{"compound": "(111)-oriented silicon in which every top surface atom carries one H atom", "system": "etch step (*Si)SiH2Cl → *SiCl + SiH2(g) (SiH2 leaving), 1.15 nm² supercell", "method": "rev-vdW-DF2//r2SCAN+rVV10", "remark": "r2SCAN+rVV10 missed its lab check on desorption", "reaction energy (products separated) [eV]": 2.71}